* cobalt carbonate (CoCO3) in R-3c: revTPSS calculated band gap 1.27 eV